Simulation summary

HfPt2S2Se4 (C2/m); HSE06+D3; mean spacing of the layers 5.944 Å
Zr2Se3Te (C2/m); HSE06+D3; mean spacing of the layers 6.507 Å